We ran DFT-r2SCAN on monoclinic HgMg2SeTe2 (Cm, no. 8) (at the lattice parameters of Cd2HgSeTe2) and found that its lowest optical phonon frequency at Γ (imaginary shown as negative) is 35.22 cm^-1.

When HgZn4S4Te (R3m) is calculated with PET-MAD-S 1.6 (machine-learned potential), the lowest optical phonon frequency at Γ (imaginary shown as negative) is 26.58 cm^-1.

We ran PBEsol+D3(BJ) on orthorhombic F2H5N (Imm2, no. 44) and found that its lowest optical phonon frequency at Γ (imaginary shown as negative) is 109.7 cm^-1.

When hexagonal AlPt5 (P-62m, no. 189) (at the lattice parameters of Pt5In) is calculated with DFT-PBEsol, the lowest optical phonon frequency at Γ (imaginary shown as negative) is 55.29 cm^-1.

We ran DFT-r2SCAN on Y2Sc3In2N7 (R3m) and found that its lowest optical phonon frequency at Γ (imaginary shown as negative) is 64.76 cm^-1.

When AgPS3 (Immm) is calculated with PET-OMAD-S (machine-learned potential), the lowest optical phonon frequency at Γ (imaginary shown as negative) is -124.0 cm^-1.

We ran DFT-r2SCAN on monoclinic OTe5Zn6 (Pm, no. 6) and found that its lowest optical phonon frequency at Γ (imaginary shown as negative) is -182.2 cm^-1.

We ran DFT-r2SCAN on tetragonal Mo8Ta (I4/mmm, no. 139) (+0.75% shear deformation between [001] and [100]) and found that its lowest optical phonon frequency at Γ (imaginary shown as negative) is 126.8 cm^-1.

We ran DFT-PBEsol on orthorhombic MgRhZn (Amm2, no. 38) (+1% equibiaxial strain in (100)) and found that its lowest optical phonon frequency at Γ (imaginary shown as negative) is 81.28 cm^-1.

We ran r2SCAN+D3(BJ) on hexagonal S4TaW (P-6m2, no. 187) and found that its lowest optical phonon frequency at Γ (imaginary shown as negative) is 25.03 cm^-1.

We ran DFT-PBEsol on orthorhombic AsSeZr (Immm, no. 71) and found that its lowest optical phonon frequency at Γ (imaginary shown as negative) is 105.1 cm^-1.

We ran DFT-PBEsol on rhombohedral Al3B2P5 (R3m, no. 160) and found that its lowest optical phonon frequency at Γ (imaginary shown as negative) is 70.61 cm^-1.

We ran DFT-PBEsol on orthorhombic F3KLi2 (Immm, no. 71) (-0.8% equibiaxial strain in (010)) and found that its lowest optical phonon frequency at Γ (imaginary shown as negative) is 130.4 cm^-1.

When orthorhombic As3BGa3N (Pmm2, no. 25) is calculated with DFT-PBEsol, the lowest optical phonon frequency at Γ (imaginary shown as negative) is 61.83 cm^-1.

Experiment gives Cl6Rb2Sn (Fm-3m) a refractive index of 1.658 (at 589 nm). We ran DFT-r2SCAN on rhombohedral Cl6Rb2Sn (R-3, no. 148) and found that its lowest optical phonon frequency at Γ (imaginary shown as negative) is 28.68 cm^-1, its ⟨ε_∞⟩ is 2.738 and its polarization-averaged long-wavelength refractive index is 1.655.

When tetragonal Al3Co4W (I4/mmm, no. 139) is calculated with DFT-r2SCAN, the lowest optical phonon frequency at Γ (imaginary shown as negative) is 178.0 cm^-1.